a bilayer of GaSe-type Ga2SeTe (Se-Ga-Ga-Te from the bottom) on ZrSe2 midway between AbC AbbA and AbC BccB stacking (site order bottom to top, uppercase = anion, coherently strained layers) was studied in optB86b-vdW (remark: not checked against measurements; rough, as the gap is nearly or fully closed; sensitive to the choice of valence shells), where its energy relative to AbC AbbA stacking equals 28.45 meV per unit cell and its distance from the top atomic plane of the lower layer to the bottom atomic plane of the upper layer equals 3.220 Å.

Within r²SCAN molecular dynamics, one impact of a neutral 25 eV Kr atom on initially clean Si(100)-p(2×2) buckled-dimer surface with Cl at a coverage of 10.2 × 10¹⁴ cm⁻² (polar angle 0°, aim 0.1 Å from highest Si, trajectory clearing Cl at 1.0 Å above the top by 1.85 Å and Si at the top by 0.10 Å, T_slab = 0 K, depth origin at the host's highest atom, positive downward) (remark: one trajectory, not a mean) is found to have an E_kin,proj(t = 77.1 fs) of 0.11 eV, an E_kin,proj(t = 119.1 fs) of 0.20 eV, an E_kin,proj(t = 245.1 fs) of 0.22 eV, an E_kin,proj(t = 371.1 fs) of 0.39 eV, an E_kin,proj(t = 497.1 fs) of 0.89 eV and an E_kin,proj(t = 623.1 fs) of 0.91 eV.

ZnS in the cubic F-43m structure with 1.56% of the S atoms replaced by I (4.0×10²⁰ cm⁻³) (non-SOC calculation, ordered array of neutral impurities, host at its undoped r2SCAN lattice constants) was studied in LAK on r²SCAN geometries (remark: not checked against measurements), where its impurity scattering potential for electrons (rms matrix element times cell volume) at q = 0.51 Å⁻¹ and 0.81 eV from the conduction band edge equals 59 eV Å³.

Within DD-PBE0 on HSE06 geometries, C on O's site next to Zr on Hf's site in HfO2 (Pca21) (charge +1, spin 1/2, on the O site with 4 Hf at a mean 2.18 Å, about C1 symmetry, nucleus: Hf with 7 O at 2.03 to 2.25 Å, 4.51 Å from the atom with the most spin) (remark: the electron may be partly the host's own; the isotropic part lacks core polarization) is found to have an A_iso(¹⁷⁷Hf) of 12.3 MHz and a ¹⁷⁷Hf anisotropic hyperfine parameter b (A∥ = a + 2b) of 1.03 MHz.

The Hf-Sn pair (Hf_Si–Sn_Si) in low quartz (SiO2) (charge +1, spin 1/2, about C1 symmetry, nucleus: O with 1 Si at 1.61 Å and 1 Hf at 1.89 Å, 2.54 Å from the atom with the most spin) was studied in hybrid DFT (HSE06), where its oxygen-17 hyperfine interaction tensor eigenvalue closest to zero equals 0.17 MHz, its ¹⁷O principal hyperfine coupling constant (middle by magnitude) equals 0.52 MHz, its ¹⁷O A-tensor eigenvalue of largest magnitude equals -21.2 MHz and its core spin-polarisation contribution to A_iso(¹⁷O) equals 5.70 MHz.

Within PBE0-D3(BJ)//ωB97X-D3(BJ), dissociative electron attachment to gas-phase Cr(CO)4(NH3) producing Cr(CO)4⁻ and NH3 (remark: not checked against measurements) is found to have a thermochemical onset at 0 K of -0.44 eV.

An O atom (neighbours Zn at 1.97 Å (which has 4 O), Zn at 2.01 Å (4 O), In at 2.15 Å (6 O), Zn at 2.20 Å (4 O); 3.18 Å from the defect) at an O vacancy (charge 0; the missing O was bonded to 2 In and 2 Zn; nearest metals In at 1.7 Å, Zn at 2.1 Å, Zn at 2.4 Å, In at 2.6 Å and Zn at 3.2 Å) in amorphous indium zinc oxide with an atomic In:Zn ratio of 1:2 was studied in HSE06 on r²SCAN geometries (remark: such values missed their lab check; a learned potential made the glass; it may ionize in a larger cell), where its ¹⁷O C_Q equals -1.88 MHz and its EFG asymmetry parameter η equals 0.61.

Within harmonic transition-state theory on RPBE//rev-vdW-DF2, the reaction HCOOH* → CHOH* + O* on Ru(0001) precovered with 0.6 cymene per nm² (1.59 nm² cell, cymene: p-cymene) is found to have a log₁₀ of the forward rate constant k_f (s⁻¹) at 200 °C of 4.0, a log₁₀ of the forward rate constant k_f (s⁻¹) at 300 °C of 5.4 and a log₁₀ of the forward rate constant k_f (s⁻¹) at 400 °C of 6.4.

(100) cleavage of zirconium silicide ZrSi2 (Cmcm, #63) (C49-type (c < a < b setting), cleavage splitting one atomic layer between both surfaces, terminations of 1 Zr + 1 Si and 1 Zr + 3 Si per surface cell) was studied in DFT (r2SCAN) (remark: this cut was chosen for its relaxed work, and a flat one may break fewer bonds), where its dangling-bond density of the as-cut surface equals 36.7 per nm².

Hf on Si's site next to a vacancy of N in β-Si3N4 (P63/m) (charge -2, spin 1/2, on the N site with 3 Si at a mean 1.74 Å, about Cs symmetry, nucleus: N with 3 Si at 1.72 to 1.74 Å, 3.6 Å from the atom with the most spin, mean of 2 alike) was studied in hybrid DFT (HSE06), where its ¹⁴N Fermi contact hyperfine constant equals 6.67 MHz, its dipolar hyperfine coupling T of ¹⁴N (A∥ = A_iso + 2T) equals 1.23 MHz, its ¹⁴N quadrupole coupling constant e²qQ/h equals -2.34 MHz, its EFG asymmetry parameter η equals 0.13, its Voronoi spin population of the atom equals 0.038 electrons and its local s-channel spin population (PAW-sphere projection) equals 0.002 electrons.

Within transition-state theory with Eckart tunneling on PW6B95-D3(BJ)//ωB97X-D3(BJ), the gas-phase abstraction Pt(CH3)3Cp + CH3 → Pt(CH2)(CH3)2Cp + CH4 (remark: not checked against measurements) is found to have a log10 of the high-pressure-limit rate constant (cm³ molecule⁻¹ s⁻¹) at 100 °C of -17.7, a log10 of the high-pressure-limit rate constant (cm³ molecule⁻¹ s⁻¹) at 200 °C of -16.9, a log10 of the high-pressure-limit rate constant (cm³ molecule⁻¹ s⁻¹) at 300 °C of -16.3 and a log10 of the high-pressure-limit rate constant (cm³ molecule⁻¹ s⁻¹) at 400 °C of -15.9.

Within DFT-PBEsol, randomly placed Ti atoms on Al sites in Al3Ti (I4/mmm) (D022 structure, 3.1 per 100 lattice sites, or 4% of the Al sites, begun with parallel moments) (remark: relaxed without spin) is found to have an atomic RMSD from ideal lattice sites of 0.03 Å and a peak principal strain w.r.t. the perfect crystal of equal volume, any cell, error up to 2 percentage points of 0.5 %.

Within optB88-vdW//rev-vdW-DF2, the reaction Ti(N(CH3)2)3(Cp)* → Ti(cyclo[CCHCHCHCH])(N(CH3)2)3* + H* on Si-terminated C54-TiSi2(111) precovered with 13.2 H per nm² (surface cell area 1.82 nm²) (remark: the same calculation in rev-vdW-DF2 missed its lab check on clean surfaces' barriers; the layer has a lower arrangement that the search missed; the surface itself rearranges; counts from the reactant's rearranged layer; the top may be too high, as its layer is in a higher form than the reactant's; the search may have missed a lower arrangement of the layer; may include a further rebuilding of the surface) is found to have a transition-state energy relative to the gas-phase reactant of 0.38 eV.

Within DFT-PBEsol, a lone Ag adatom on 1.5% biaxially compressed Cu(110) (remark: the same calculation in r2SCAN+rVV10 missed its lab check on metal adatoms) is found to have an adatom adsorption energy E_ads (gas-phase atom as zero, negative if bound) of -2.977 eV.

B-site Ni in BN (F-43m, #216) (total magnetization (μB): 2 for q = -1, 1 for q = -2) was studied in HISS, where its configuration-coordinate difference ΔQ between the q = -1 and q = -2 equilibrium geometries equals 0.63 amu^½ Å and its ΔR_max between charge states -1 and -2 equals 0.06 Å.

Within DFT (r2SCAN), Li diffusing interstitially in iridium oxide IrO2 (P4_2/mnm, #136) (remark: not checked against measurements) is found to have a migration barrier E_m (∥ [001]) of 0.22 eV, an activation energy for migration in three dimensions of 2.02 eV and a transition-state solution energy of Li, highest saddle, vs. elemental bulk Li of -1.24 eV.

The Ca-H pair (Ca_Al–H_i) in sapphire (Al2O3) (charge -1, spin 1/2, about C1 symmetry, nucleus: O with 4 Al at 1.86 to 1.98 Å and 1 H at 2.06 Å, 2.06 Å from the atom with the most spin, the lower in isotropic coupling's size of 2 such) was studied in hybrid DFT (HSE06) (remark: this charge is never the stable one), where its a_iso(¹⁷O) equals -36.9 MHz, its ¹⁷O dipolar hyperfine coupling T (A∥ = a_iso + 2T) equals -8.86 MHz, its ¹⁷O nuclear quadrupole coupling e²Qq/h equals 2.37 MHz, its EFG asymmetry parameter η equals 0.51, its Voronoi spin population of the atom equals 0.048 electrons and its local s-channel spin population (PAW-sphere projection) equals 0.004 electrons.

Within LAK on r²SCAN geometries, an O atom (bonded to 3 In and 1 Zn; 3.90 Å from the defect) at interstitial H (charge -1; as H on metal; nearest metals In at 1.9 Å, In at 2.0 Å, Ga at 2.7 Å, In at 3.1 Å and Zn at 3.2 Å) in non-crystalline In–Ga–Zn oxide with [In]:[Ga]:[Zn] = 2:3:1 (remark: such values missed their lab check; a learned potential made the glass; usually not the lowest form at this charge; includes a lasting rearrangement of the glass) is found to have a ¹⁷O C_Q of -2.44 MHz.

splitting of Hf(NH)Br* into HfBr* + NH* on the mixed hafnium/nitrogen-terminated HfN(100) surface was studied in r²SCAN+rVV10//rev-vdW-DF2 (remark: the same calculation in rev-vdW-DF2 missed its lab check), where its activation barrier relative to the adsorbed reactant equals 2.82 eV.

The metal with the most spin at an O vacancy holding one H (charge 0; with one electron trapped on metals) in non-crystalline In–Ga–Zn oxide with [In]:[Ga]:[Zn] = 10:1:1 was studied in DFT (r2SCAN) (remark: not checked against measurements; a learned potential made the glass; this method's Ga and In couplings were 30 to 70% too small in two measured radicals; the isotropic part lacks core polarization; such forms are almost never the stable ones; most sites may ionize in a larger cell; some sites have a separate and much higher structure than the next lower charge's), where its a_iso(¹¹⁵In), mean of 6 In sites equals 4519 MHz, its minimum isotropic ¹¹⁵In hyperfine coupling constant among 6 sites where that atom is In equals 1779 MHz, its highest ¹¹⁵In Fermi contact hyperfine coupling over 6 sites where the metal in question is In equals 6703 MHz and its 1σ of the isotropic ¹¹⁵In HFC over 6 sites where that metal is In equals 1892 MHz.

the gas-phase dissociative ionization e⁻ + Hf(SiCl3)(NMe2)3 → Hf(NMe2)3 + SiCl3⁺ + 2 e⁻ was studied in PBE0-D3(BJ)//ωB97X-D3(BJ) (remark: not checked against measurements), where its thermochemical onset at 0 K equals 11.45 eV.

Within r²SCAN-D4//rev-vdW-DF2, solid Dy(C11H24N3)(C5H5)2 (C11H24N3 has SMILES CC(C)[N-]C(=NC(C)(C)C)NC(C)C) (molecular crystal, space group Pbca, Z = 8) (remark: the same calculation in rev-vdW-DF2 missed its lab check on differences between like compounds) is found to have a sublimation energy excluding zero-point and thermal contributions of 121.0 kJ mol⁻¹, a Δ_subH at 298 K (approximated by static Δ_subE − 2RT) of 116.1 kJ mol⁻¹ and a dispersion component (D4) of the static energy of sublimation of 79.5 kJ mol⁻¹.

Within r²SCAN+rVV10, the reaction Zn(CH3)2(g) → ZnCH3* + CH3* (dissociative adsorption; ZnCH3 goes to the P atom and CH3 to the In atom) at two bonded surface atoms (bare In and bare P) on clean (111)A surface of InP with 2×2 reconstruction (1.80 nm² surface cell) is found to have a TS distance between the Zn and P atoms that become bonded of 2.44 Å, a TS distance between the C and In atoms that become bonded of 2.51 Å, a TS bond length of the Zn–C bond that is cleaved of 2.12 Å and a lower bound on the imaginary frequency of the transition state of 21 cm-1.

An O atom (bonded to 1 In, 1 Ga and 1 Zn; 2.54 Å from the defect) at interstitial H (charge -1; as H on metal; nearest metals Zn at 1.6 Å, In at 2.2 Å, Zn at 2.6 Å, Ga at 2.7 Å and Ga at 3.1 Å) in non-crystalline In–Ga–Zn oxide with [In]:[Ga]:[Zn] = 1:3:6 was studied in LAK on r²SCAN geometries (remark: such values missed their lab check; a learned potential made the glass; usually not the lowest form at this charge; includes a lasting rearrangement of the glass), where its ¹⁷O C_Q equals 5.11 MHz.

Within HSE06 + one-dimensional multiphonon theory, the N-vacancy pair (N_C–Va_C) in C (Fd-3m, #227) (total magnetization (μB): 2 for q = -1, 1 for q = -2) (remark: from an extrapolated curve; other routes probably dominate; such values missed their lab check badly, and real capture can be far faster) is found to have an electron capture cross section by direct multiphonon emission at 300 K for the defect in charge state -1 of 6e-20 cm², an electron capture cross section by direct multiphonon emission at 150 K for the defect in charge state -1 of 5.8e-21 cm², an electron capture cross section by direct multiphonon emission at 450 K for the defect in charge state -1 of 2e-19 cm², an electron capture coefficient C_n at 300 K by direct multiphonon capture, initial charge state -1 of 1e-12 cm³/s and a thermal activation energy of σ_n near 300 K, electron capture at q = -1 of 0.08 eV.

Within binary-encounter-Bethe (BEB) theory on G0W0 levels//ωB97X-D3(BJ), gaseous 1,3-C4F6 (name: hexafluoro-1,3-butadiene) (remark: this method missed its lab check) is found to have a peak electron-impact total ionization cross section (TICS) of 13.2 Å².

Within r²SCAN-D4//ωB97X-D3(BJ), the gas-phase dissociative electron attachment e⁻ + Sn(hmds)(OH) → Sn(hmds) + OH⁻ (hmds: bis(trimethylsilyl)amido) (remark: not checked against measurements) is found to have a thermochemical onset at 0 K of 2.33 eV.

Within r²SCAN+rVV10, an MFM capacitor of tetragonal (P4mm) PbZr0.5Ti0.5O3 (001) with its Rh-terminated RhAl(001) top and bottom electrodes shorted (16 cation planes thick, ending in (Zr,Ti)O2 below and PbO above, ordered alloy, CsCl-type RhAl strained to fit the film, abrupt single-domain model, polarized toward the top interface, planes counted from the interface that the polarization points away from) (remark: not checked against measurements; the electrode is strained by up to 5.2%) is found to have a mean Bader charge per cation in cation plane 7 of 2.46 e, a mean Bader charge per cation in cation plane 8 of 1.40 e, a mean Bader charge per cation in cation plane 9 of 2.46 e, a mean Bader charge per cation in cation plane 10 of 1.40 e, a mean Bader charge per cation in cation plane 11 of 2.46 e and a mean Bader charge per cation in cation plane 12 of 1.40 e.

the abstraction reaction Hf(CH3O)4 + NH2 → Hf(CH3O)3(HCHO) + NH3 in the gas phase was studied in r²SCAN-D4//ωB97X-D3(BJ) (remark: the same calculation in ωB97M-V missed its lab check on transition metals' reaction enthalpies), where its reaction enthalpy ΔH_r (298 K) equals -57.2 kJ mol⁻¹.

Within ωB97X-D3(BJ), the protonolysis reaction NiHCl(g) + H2(g) → NiH2(g) + HCl(g) (remark: a ground state's spin is unsure) is found to have a Ni-H bond length in the first product (bond formed by the reaction) of 1.54 Å, a first-product Mayer bond order for the newly created Ni–H bond of 0.93 and a Hirshfeld charge of Ni in the first product of 0.29 e.

AlN(0001) with F:Al(top) = 3:4 after 4.0 HF per nm² have adsorbed (1.00 nm² surface cell) was studied in r²SCAN+rVV10 (remark: a rebuilt layer, which a real surface needn't reach; from a provisional projection; the polar slab has an unscreened field), where its mean ICOHP of the intact back bonds to F before the modification (lifted surface Al bonded to 3 F of the added atoms) equals -2.87 eV and its mean ICOHP of the intact back bonds to F after the modification (lifted surface Al bonded to 3 F of the added atoms) equals -4.62 eV.

A Si atom (bonded to 1 P at 2.29 Å and 3 Si at 2.32 to 2.34 Å; bonded to the added P; 2.3 Å into the Si from the interface) at a Si dangling bond (backed by three Si, a model of the Pb1 centre) with P in place of the Si (charge 0; 0.9 Å into the Si from the interface) in a stack of (001)Si/Si4O5N2 structure was studied in PBEsol ΔSCF on HSE06 geometries (remark: atoms' shifts narrowly missed their lab check; one small model of the interface; the frozen core made Si's shifts 12% too large in test molecules), where its Si 2p binding energy minus its mean over interior atoms of the silicon without the defect equals 0.00 eV, its ΔE_init(Si 2p) relative to the mean binding energy inside the defect-free Si equals -0.12 eV and its final-state contribution to the Si 2p core-level shift relative to the mean line inside defect-free Si equals 0.12 eV.